Computed values

PBEsol+DMFT at 600 K with no U on the anions gives FePrN2 in Cmcm (double counting: following, bands: pbesol, kelvin: 600, wavelength: 633) (remark: as a metal, which may be false; 4f levels left out) an Eg (paramagnetic, DMFT optics) of 0.0 eV, a reflectivity at 633 nm (DMFT) of 49 %, an optical absorption coefficient α at λ = 633 nm (DMFT) of 49.2 per μm, a DMFT optical conductivity integrated up to 0.5 eV, normalized to the band-structure value of 82 %, a DMFT-calculated solar-weighted absorptance of the optically smooth metal of 48 % and a daylight transmittance of a 10 nm film of the metal from dynamical mean-field theory of 51 %.
r2SCAN+DMFT at 600 K with no U on the anions predicts that Ta2V4O9 in P-3c1 (double counting: following, bands: r2scan, kelvin: 600, wavelength: 633) has an Eg (paramagnetic, DMFT optics) of 1.9 eV, a reflectivity at 633 nm (DMFT) of 19 %, an optical absorption coefficient α at λ = 633 nm (DMFT) of 2.7 per μm, a photon energy at α = 5 × 10⁴ cm⁻¹ for an insulator in DMFT of 2.2 eV and a solar absorptance αs of the 200 nm insulating film (DMFT) of 32 %.
r2SCAN+DMFT at 600 K with no U on the anions predicts that VNb2O4 in Pnnm (double counting: following, bands: r2scan, kelvin: 600, wavelength: 633) has an Eg (paramagnetic, DMFT optics) of 1.5 eV, a reflectivity at 633 nm (DMFT) of 31 %, an optical absorption coefficient α at λ = 633 nm (DMFT) of 11.9 per μm, a photon energy at α = 5 × 10⁴ cm⁻¹ for an insulator in DMFT of 1.7 eV and a solar absorptance αs of the 200 nm insulating film (DMFT) of 53 %.
r2SCAN+DMFT at 600 K with no U on the anions predicts that VNiO3 in P-1 (double counting: following, bands: r2scan, kelvin: 600, wavelength: 633) (remark: as a metal, which may be false) has an Eg (paramagnetic, DMFT optics) of 0.0 eV, a reflectivity at 633 nm (DMFT) of 21 %, an optical absorption coefficient α at λ = 633 nm (DMFT) of 8.1 per μm, a DMFT optical conductivity integrated up to 0.5 eV, normalized to the band-structure value of 21 % and a daylight transmittance of a 10 nm film of the metal from dynamical mean-field theory of 65 %.
Experimentally, FeVO4 (phase I, P-1) has a band gap of 2.1 eV. PBEsol+DMFT at 600 K with no U on the anions predicts that FeVO4 in Cmcm (double counting: following, bands: pbesol, kelvin: 600, wavelength: 633) has an Eg (paramagnetic, DMFT optics) of 2.3 eV, a reflectivity at 633 nm (DMFT) of 18 %, an optical absorption coefficient α at λ = 633 nm (DMFT) of 0.0 per μm, a photon energy at α = 5 × 10⁴ cm⁻¹ for an insulator in DMFT of 2.4 eV and a solar absorptance αs of a 200 nm thick film (DMFT) of 20 %.
PBEsol+DMFT at 600 K with no U on the anions predicts that Mn2Bi2O7 in Fd-3m (double counting: following, bands: pbesol, kelvin: 600, wavelength: 633) has an Eg (paramagnetic, DMFT optics) of 1.2 eV, a reflectivity at 633 nm (DMFT) of 29 %, an optical absorption coefficient α at λ = 633 nm (DMFT) of 12.1 per μm, a photon energy at α = 5 × 10⁴ cm⁻¹ for an insulator in DMFT of 1.6 eV and a solar absorptance αs of the 200 nm insulating film (DMFT) of 60 %.
PBEsol+DMFT at 600 K with no U on the anions predicts that MoFeO4 in P-1 (double counting: following, bands: pbesol, kelvin: 600, wavelength: 633) has an Eg (paramagnetic, DMFT optics) of 1.2 eV, a reflectivity at 633 nm (DMFT) of 24 %, an optical absorption coefficient α at λ = 633 nm (DMFT) of 5.7 per μm, a photon energy at α = 5 × 10⁴ cm⁻¹ for an insulator in DMFT of 1.7 eV and a solar absorptance αs of a 200 nm thick film (DMFT) of 53 %.
r2SCAN+DMFT at 600 K with no U on the anions gives NbCrMnO6 in P42nm (double counting: following, bands: r2scan, kelvin: 600, wavelength: 633) an Eg (paramagnetic, DMFT optics) of 1.4 eV, a reflectivity at 633 nm (DMFT) of 23 %, an optical absorption coefficient α at λ = 633 nm (DMFT) of 2.7 per μm, a photon energy at α = 5 × 10⁴ cm⁻¹ for an insulator in DMFT of 2.2 eV and a solar absorptance αs of the 200 nm insulating film (DMFT) of 35 %.
PBEsol+DMFT at 600 K with no U on the anions gives double perovskite MnNiBi2O6 in P21/c (double counting: following, bands: pbesol, kelvin: 600, wavelength: 633) an Eg (paramagnetic, DMFT optics) of 1.7 eV, a reflectivity at 633 nm (DMFT) of 29 %, an optical absorption coefficient α at λ = 633 nm (DMFT) of 2.6 per μm, a photon energy at α = 5 × 10⁴ cm⁻¹ for an insulator in DMFT of 2.1 eV and a solar absorptance αs of the 200 nm insulating film (DMFT) of 36 %.
PBEsol+DMFT at 600 K with no U on the anions predicts that MnPbO3 in P63mc (double counting: following, bands: pbesol, kelvin: 600, wavelength: 633) has an Eg (paramagnetic, DMFT optics) of 1.2 eV, a reflectivity at 633 nm (DMFT) of 31 %, an optical absorption coefficient α at λ = 633 nm (DMFT) of 9.8 per μm, a photon energy at α = 5 × 10⁴ cm⁻¹ for an insulator in DMFT of 1.6 eV and a solar absorptance αs of the 200 nm insulating film (DMFT) of 57 %.
When MnO2 (β, P42/mnm) is measured, the band gap is 0.26 eV. PBEsol+DMFT at 600 K with no U on the anions predicts that ramsdellite MnO2 (double counting: following, bands: pbesol, kelvin: 600, wavelength: 633) has an Eg (paramagnetic, DMFT optics) of 1.1 eV, a reflectivity at 633 nm (DMFT) of 30 %, an optical absorption coefficient α at λ = 633 nm (DMFT) of 10.2 per μm, a photon energy at α = 5 × 10⁴ cm⁻¹ for an insulator in DMFT of 1.6 eV and a solar absorptance αs of a 200 nm thick film (DMFT) of 59 %.
PBEsol+DMFT at 600 K with no U on the anions gives β-BiFeO3 in Pnma (double counting: following, bands: pbesol, kelvin: 600, wavelength: 633) an Eg (paramagnetic, DMFT optics) of 1.8 eV, a reflectivity at 633 nm (DMFT) of 24 %, an optical absorption coefficient α at λ = 633 nm (DMFT) of 0.8 per μm, a photon energy at α = 5 × 10⁴ cm⁻¹ for an insulator in DMFT of 2.4 eV and a solar absorptance αs of a 200 nm thick film (DMFT) of 25 %.